| Compound | Symmetry | System | Functional | Result |
|---|---|---|---|---|
| C30H18 | C2/c, No. 15 | at 2 gigapascals | r2SCAN+D3(BJ) | theoretical smallest direct gap 1.108 eV |
| BaSr2CaTe4 | P2/m, No. 10 | - | WC | hole mass (harmonic mean over directions) 0.355 m_e |
| Ti2Co3NiSiGe3 | P1, No. 1 | - | DFT-r2SCAN | volume 13.4 Å³ per atom |
| YScOS2 | P4/nmm, No. 129 | - | MS0 | electron effective mass 0.48 electron masses |